Computed values

With BSE on r2SCAN, we obtain for Li4(O2)F2 in P63/mmc an O K-edge linear dichroism of 17.08 Mb and an E_CBM − E_peak for the first O K-edge XANES peak (BSE) of 7.0 eV.
Calculations on rhombohedral nitrosonium hexafluorophosphate ((NO)(PF6)) in R3m, no. 160 with BSE on r2SCAN yield an O K-edge linear dichroism of 15.84 Mb and an E_CBM − E_peak for the first O K-edge XANES peak (BSE) of 8.6 eV.
With BSE on r2SCAN, we obtain for rhombohedral CuCOBF4 in R3m, no. 160 an O K-edge linear dichroism of 11.25 Mb and an E_CBM − E_peak for the first O K-edge XANES peak (BSE) of 7.2 eV.
With BSE on r2SCAN, we obtain for hexagonal Li3O2F in P6_3/mmc, no. 194 an O K-edge linear dichroism of 17.10 Mb and an E_CBM − E_peak for the first O K-edge XANES peak (BSE) of 6.6 eV.
With BSE on r2SCAN, we obtain for tetragonal calcium peroxide (CaO2) in I4/mmm, no. 139 an O K-edge linear dichroism of 16.75 Mb and an E_CBM − E_peak for the first O K-edge XANES peak (BSE) of 5.0 eV.
With BSE on r2SCAN, we obtain for orthorhombic oxygen difluoride (OF2) in Aea2, no. 41 an O K-edge linear dichroism of 18.18 Mb and an E_CBM − E_peak for the first O K-edge XANES peak (BSE) of 8.6 eV.
Calculations on triclinic Bi2NOF11 in P1, no. 1 with BSE on r2SCAN yield an O K-edge linear dichroism of 15.10 Mb and an E_CBM − E_peak for the first O K-edge XANES peak (BSE) of 6.8 eV.
Calculations on monoclinic (NO)F·3HF in Cc, no. 9 with BSE on r2SCAN yield an O K-edge linear dichroism of 11.64 Mb and an E_CBM − E_peak for the first O K-edge XANES peak (BSE) of 7.4 eV.